First-principles data

hexagonal PbPt2Sc (space group P6_3/mmc) by r2SCAN => magnetic moment 0.00 μB per atom
rhombohedral In17ScN18 (space group R3m) by r2SCAN+rVV10 => magnetic moment 0.00 μB per atom
orthorhombic Cs4OF2 (space group Cmmm) by r2SCAN+rVV10 => magnetic moment 0.00 μB per atom
Ruddlesden–Popper Ti2Sr3O7 (space group I4/mmm) by r2SCAN => magnetic moment 0.00 μB per atom
tetragonal CdMgGe2As4 (space group I-4) by r2SCAN+rVV10 => magnetic moment 0.00 μB per atom
orthorhombic CdGeS (space group Imm2) by r2SCAN+rVV10 => magnetic moment 0.00 μB per atom
1T-TaS2 by vdW-DF3-opt2 => magnetic moment 0.00 μB per atom
orthorhombic Be2GeO4 (space group Pnma) by r2SCAN => magnetic moment 0.00 μB per atom
monoclinic Ir8NbLi (space group Cm) by r2SCAN => magnetic moment 0.00 μB per atom
cubic Pb2Ca6ON (space group Fm-3m) by revTPSS => magnetic moment 0.00 μB per atom
orthorhombic Ga2Ba2GeP2N8 (space group Pmn2_1) by r2SCAN+rVV10 => magnetic moment 0.00 μB per atom
monoclinic Ni4SiB (space group P2_1/m) by r2SCAN => magnetic moment 0.00 μB per atom
SnGeSe2 (space group Pmn21) by rev-vdW-DF2 => magnetic moment 0.00 μB per atom
tetragonal V3NbO (space group P4/mmm) by PBEsol => magnetic moment 0.00 μB per atom
hexagonal GaAu2Mg (space group P6_3/mmc) by r2SCAN => magnetic moment 0.00 μB per atom
trigonal Ti3La4O12 (space group P31c) by r2SCANh => magnetic moment 0.00 μB per atom
ZrGe2O6 (space group P-31m) by r2SCAN => magnetic moment 0.00 μB per atom
rhombohedral Os4ReZr5 (space group R-3m) by PBEsol => magnetic moment 0.00 μB per atom
monoclinic La2CaC6 (space group P2_1/c) by r2SCAN => magnetic moment 0.00 μB per atom
rhombohedral NbTaScCaO3N3 (space group R3) by HSE06 => magnetic moment 0.00 μB per atom
orthorhombic VLaO2F (space group Pnma) by r2SCAN+U => magnetic moment 0.00 μB per atom
cubic GaMgF3 (space group Pm-3m) by r2SCAN => magnetic moment 0.00 μB per atom
cubic Ir6MnLi (space group Fm-3m) by r2SCAN => magnetic moment 0.00 μB per atom
rhombohedral NdCa3O4 (space group R-3m) by r2SCAN (remark: 4f moments left out) => magnetic moment 0.00 μB per atom